Simulation summary

Hf2Ru [I4/mmm, No. 139]
functional: MACE-MPA-0 (machine-learned potential)
volume: 18.7 Å³ per atom

Cu11Al [P-62m, No. 189]
functional: SevenNet-0 (machine-learned potential)
bulk modulus: 136 GPa

Ta3Pd2 [I4/mmm, No. 139], neutral tantalum-site vacancy (next to 5 Pd and 9 Ta), 25-site supercell
functional: HISS
density of states within about 0.4 eV of the Fermi level: 0.567 states/eV per atom

La3Rh9P2 [P-3m1], S substituting for P, 1 in 4
functional: r²SCAN+SOC
density of states within about 0.4 eV of the Fermi level: 0.572 states/eV per atom

Bi3Se4 [R-3m, No. 166], substitutional bromine on the selenium site (6-fold site), 1 out of 16
functional: rMS-RPBEl
density of states within about 0.4 eV of the Fermi level: 0.406 states/eV per atom

Cd2ZnSe3, (110)-oriented slab, thickness ≈ 8 Å, indexed as {21-30} in the underlying hexagonal cell
functional: HSE12
electron affinity: 3.65 eV

Pb2Cd2S3Te [Cm]
functional: r²SCAN
calculated band gap: 0.89 eV

BaMg2S3 [Immm], neutral Ba vacancy, 30-atom cell
functional: GGA-PBEsol
remark: doubtful: the moment doesn't fit the electron count, so bands are partly filled on this k-mesh
net spin moment of the cell: 0.898 μB
largest spin moment on one atom: 0.070 μB

(001) beta-Mn-type Mo3Al2C surface, thickness t = 6.8 Å
functional: r²SCAN
mean distance to the nearest neighbour: 2.219 Å
distance between the film's outermost nuclei: 6.094 Å
shortest distance between two atoms: 1.952 Å

YRh2B2C [Fmmm, No. 69]
functional: MGGAC
calculated band gap: 0.00 eV

L12 PtNi3 [Pm-3m], Ca substituting for Pt, 1 in 8
functional: GGA-PBEsol
lattice constant a: 3.619 Å
mean distance from the doped site to its 12 nearest neighbours: 2.620 Å
change in volume per atom: 1.552 %

HfNAt [Pmmn, No. 59]
functional: SCAN+rVV10
calculated smallest direct gap: 1.340 eV

(100) ZrTa2WC4 surface [I-4m2, No. 119], thickness t = 6.7 Å
functional: HSE
remark: doubtful: it includes the strain energy of another functional's geometry
surface energy: 1.51 J/m²

(101) Ti3Co5Al2 surface [P4/mmm, No. 123], thickness t = 11.4 Å
functional: GGA-PBEsol
density of states within about 0.2 eV of the Fermi level: 0.725 states/eV per atom
spin polarisation near the Fermi level: 12.21 %
largest spin moment on one atom: 0.528 μB

Ta2WTeS5 [Cm]
functional: r²SCAN+D3(BJ)
density: 7.407 g/cm³
mean distance to the nearest neighbour: 2.445 Å
lattice constant a: 13.68 Å
lattice constant b: 3.365 Å
lattice constant c: 8.810 Å
β of the conventional cell: 112.8 °

CaIrInGa2Al [Pmma]
functional: SevenNet-l3i5 (machine-learned potential)
shear modulus (Hill average): 19.57 GPa
Young's modulus (Hill average): 53.91 GPa
Poisson's ratio (Hill average): 0.378
longitudinal speed of sound in a polycrystal: 3.721 km/s
transverse speed of sound in a polycrystal: 1.649 km/s
elastic Debye temperature: 205.0 K

RbPt2S3 [R-3m]
functional: GGA-PBEsol
electron effective mass: 0.47 electron masses

CaInBr3, (010)-oriented slab, about 14 Å thick, with thallium in place of the outermost indium
functional: HSE
calculated band gap: 3.30 eV

anatase (titanium(IV) oxide), (101) surface plane, thickness t = 10.5 Å
functional: r²SCAN
surface energy: 0.65 J/m²
observed: TiO2 (anatase, I41/amd): mean surface energy = 0.7 J/m²

HfSeTe [Cm, No. 8], neutral selenium-site vacancy (site 3 of 3), 27-site supercell
functional: r²SCAN+D3(BJ)
density of states within about 0.4 eV of the Fermi level: 0.380 states/eV per atom

PbCd5S3Te3 [Cm]
functional: HSE
lattice constant a: 15.24 Å
lattice constant b: 4.405 Å
lattice constant c: 12.72 Å

(100) Cu5Zn2Al surface [I4/mmm, No. 139], thickness t = 9.3 Å
functional: LDA
work function: 4.42 eV

In6N4PAs [P3m1], C substituting for N (site 3 of 4), 1 in 12
functional: GGA-PBEsol
remark: doubtful
net spin moment of the cell: 0.117 μB
largest spin moment on one atom: 0.023 μB

diindium trisulfide [Cm, No. 8], atomically thin sheet, 1-layer slab
functional: mTASK
remark: doubtful
ionization energy: 7.00 eV

GeAs2Te4 [R-3m, No. 166]
functional: HISS
electron effective mass: 0.06 electron masses

(010) Ba3Zn2P4 surface [C2/m, No. 12], thickness t = 8.6 Å
functional: r²SCAN
calculated smallest direct gap: 0.547 eV

RhNiSi2 [P4mm], Pt substituting for Ni, 1 in 8
functional: GGA-PBEsol
substitution energy: -0.21 eV

Sc3Mo4 [I4/mmm], (100) surface, 7.9 Å film
functional: HSE
calculated band gap: 0.00 eV

(100) SrMgPt2Sn surface [I-4m2, No. 119], thickness t = 8.7 Å
functional: r²SCAN
density of states within about 0.2 eV of the Fermi level: 0.474 states/eV per atom

(100) La2NiGaSi2 surface [Imm2, No. 44], thickness t = 8.3 Å
functional: r²SCAN
mean distance to the nearest neighbour: 2.594 Å
distance between the film's outermost nuclei: 6.737 Å
shortest distance between two atoms: 2.277 Å

Pt3Au2 [R-3m, No. 166]
functional: EAM (force field)
remark: without LO-TO splitting
highest zone-center phonon: 151 cm⁻¹

bismuth selenide bromide [P3m1, No. 156], atomically thin sheet, 4 monolayers
functional: r²SCAN+D3(BJ)
hole mass (harmonic mean over directions): 1.364 m_e